{"compound": "CuAu-I ordered InGaAs2", "space_group": "P-4m2", "system": "Be on Ga's site next to S on As's site, In and Ga in alternate (001) planes (the real alloy is mostly random), charge 0, atom: Be with 1 S at 2.31 Å and 3 As at 2.31 to 2.32 Å, part of the defect", "method": "r2SCAN ΔSCF", "remark": "such values missed their lab check, which had only other elements; one k-point can split like atoms by about 0.3 eV; functionals differ on Be's initial-state shifts", "initial-state Be 1s binding-energy shift with respect to the Be_Ga defect with charge -1 [eV]": 0.62, "final-state contribution to the Be 1s core-level shift relative to Be on the Ga site in charge state -1 [eV]": 0.15}
{"compound": "wurtzite BeO", "space_group": "P63mc, hexagonal", "system": "complex of hydrogen at an interstitial site and hydrogen at an interstitial site, charge 0, atom: Be with 1 H at 1.61 Å and 4 O at 1.62 to 1.72 Å, 1.6 Å from the defect", "method": "r2SCAN ΔSCF", "remark": "such values missed their lab check, which had only other elements; functionals differ on Be's initial-state shifts", "Be 1s initial-state CLS vs. defect-free bulk [eV]": 0.62, "screening contribution to the Be 1s binding-energy shift with respect to the pristine crystal [eV]": -0.15}